{"formula": "zircon LuO4V", "xc": "DFT (r2SCAN)", "average electron effective mass [m0]": 1.17}
{"formula": "monoclinic ordered MoS1.25Se0.75", "sg": "Cm, monoclinic", "case": "-2.4% biaxial strain in the (100) plane", "xc": "PBE+D3(BJ)", "remark": "doubtful", "average electron effective mass [m0]": 0.46}
{"formula": "K3LaI6", "sg": "Fm-3m", "case": "on the lattice of K3LaBr6", "xc": "vdW-DF-cx", "average electron effective mass [m0]": 0.64}
{"formula": "monoclinic GeN4Si2", "sg": "Pm, monoclinic", "case": "+1.5% uniaxial strain along [100]", "xc": "GFN1-xTB (tight binding)", "remark": "doubtful", "average electron effective mass [m0]": 1.23}
{"formula": "Ta2O5", "sg": "Cmmm", "case": "-1% biaxial strain in the (100) plane", "xc": "GLLB-SC", "remark": "doubtful", "average electron effective mass [m0]": 0.54}
{"formula": "trigonal Mg2O3Zn", "sg": "P-3m1, trigonal", "xc": "revTPSS", "average electron effective mass [m0]": 0.29}
{"formula": "trigonal Cd2MgS3", "sg": "P3m1, trigonal", "xc": "LDA (VWN)", "average electron effective mass [m0]": 0.15}
{"formula": "tetragonal ordered Zr0.5Hf0.5O2", "sg": "I-4m2, tetragonal", "case": "on the lattice of ZrTiO4", "xc": "DFT (LDA)", "average electron effective mass [m0]": 0.52}
{"formula": "orthorhombic Al2N3Y", "sg": "Cmc2_1, orthorhombic", "case": "-2% uniaxial strain along [010]", "xc": "DFT-PBEsol", "average electron effective mass [m0]": 0.60}
{"formula": "rhombohedral ordered InGa0.5Al0.5O3", "sg": "R3, rhombohedral", "case": "at 8 GPa", "xc": "DFT (r2SCAN)", "average electron effective mass [m0]": 0.27}
{"formula": "monoclinic HfO6Zr2", "sg": "C2, monoclinic", "case": "-3% uniaxial strain along [001]", "xc": "DFT-PBE", "average electron effective mass [m0]": 0.65}
{"formula": "orthorhombic Al3N2P", "sg": "Amm2, orthorhombic", "xc": "PBE+D3(BJ)", "average electron effective mass [m0]": 0.19}
{"formula": "orthorhombic ordered Ag2S0.5Se0.5", "sg": "Amm2, orthorhombic", "xc": "DFT (r2SCAN)", "remark": "doubtful: it relaxed to a cell whose proportions differ from the given one's by over 8%", "average electron effective mass [m0]": 0.26}
{"formula": "tetragonal BrCs3I2", "sg": "P4/mmm, tetragonal", "xc": "LAK", "average electron effective mass [m0]": 0.50}
{"formula": "BiSb5Te9", "case": "2D sheet, +2% uniaxial strain in its plane, at right angles to a shortest lattice vector", "xc": "LAK", "average electron effective mass [m0]": 0.11}
{"formula": "orthorhombic Hf2O6Zr", "sg": "Immm, orthorhombic", "xc": "mBJ", "remark": "doubtful", "average electron effective mass [m0]": 1.45}